Calculated properties

## diffusion of the pair of substitutional W and a vacancy on Si sites along the (112)[1-10] symmetric tilt grain boundary in C11b MoSi2
PBEsol results
remark: not checked against measurements; the defect's lowest form includes an antisite, and might come apart
migration barrier E$_m$, [1$\bar{1}$0] direction: 2.86 eV
migration barrier E$_m$, [11$\bar{1}$] direction: 3.68 eV
excess migration barrier over bulk for the easiest direction: 1.74 eV
migration barrier in the easiest direction minus the bulk's, plus the segregation energy: -1.03 eV

## V2AlC (P63/mmc), Mo migration by the interstitial mechanism
r2SCAN results
remark: not checked against measurements
E$_m$ in the (001) plane: 0.89 eV
upper bound on the migration barrier for three-dimensional diffusion: 5.80 eV
dissolution energy of Mo at the rate-limiting saddle point (reference: bulk molybdenum): 5.41 eV

## AlIr (Pm$\bar{3}$m), Zn diffusing by the vacancy mechanism, on the Ir sublattice, in a pair with one Ir vacancy
optB86b-vdW on r2SCAN geometries results
remark: not checked against measurements; an upper bound; activation energies built on it missed their lab check
migration energy for three-dimensional diffusion: 4.38 eV
highest saddle-point energy for solute jumps, relative to the most stable solute–vacancy pair: 1.01 eV

## CMo$_2$ (Pbcn), interstitial Re diffusion, b > c > a
optB86b-vdW on r2SCAN geometries results
remark: not checked against measurements
activation energy for migration in the [001] direction: 0.67 eV
migration energy for three-dimensional diffusion: 0.97 eV
dissolution energy of Re at the rate-limiting saddle point (reference: bulk rhenium): 6.61 eV
energy of the true interstitial relative to the lowest-energy configuration, in which it occupies a host site: 0.15 eV
migration barrier for purely interstitial diffusion, without occupying a host lattice site: 0.52 eV

## TiSi2 (Cmcm), V migration by the vacancy mechanism, on Ti's site, paired with a vacancy of Ti, axes a < c < b
optB86b-vdW on r2SCAN geometries results
remark: not checked against measurements; an upper bound; activation energies built on it missed their lab check
activation energy for migration in the [001] direction: 4.71 eV
in-plane (010) migration barrier, upper bound: 5.32 eV
upper bound on the migration barrier for three-dimensional diffusion: 6.39 eV
highest saddle-point energy for solute jumps, relative to the most stable solute–vacancy pair: 4.59 eV

## diffusion of the Mo self-interstitial along the coincidence interface of tetragonal MoSi2(110) with Ru(0001), matched at 7:19 surface cells, rotated by 4.2°, Ru strained by 1.6% and 1.3%
r2SCAN results
remark: this method missed its lab check; an idealized interface; metastable, as the host can rebuild around the defect; the defect's lowest form includes an antisite, and might come apart; a path might leave an antisite behind
migration barrier E$_m$, [$\bar{1}$11] direction: 2.37 eV
migration energy barrier for the in-plane direction perpendicular to [$\bar{1}$11]: 2.37 eV
excess migration barrier over bulk for the easiest direction: 0.98 eV
migration barrier in the easiest direction minus the bulk's, plus the segregation energy: -2.69 eV

## RuTi (Pm$\bar{3}$m), Rh diffusing by the vacancy mechanism, on the Ru sublattice, in a pair with one Ru vacancy
r2SCAN results
remark: not checked against measurements; an upper bound; activation energies built on it missed their lab check
migration energy for three-dimensional diffusion: 4.31 eV
highest saddle-point energy for solute jumps, relative to the most stable solute–vacancy pair: 4.13 eV

## HfN (Fm$\bar{3}$m), interstitial Sb diffusion
optB86b-vdW on r2SCAN geometries results
remark: not checked against measurements
migration energy for three-dimensional diffusion: 3.45 eV
dissolution energy of Sb at the rate-limiting saddle point (reference: bulk antimony): 16.07 eV
energy of the true interstitial relative to the lowest-energy configuration, in which it occupies a host site: 3.32 eV
migration barrier for purely interstitial diffusion, without occupying a host lattice site: 0.20 eV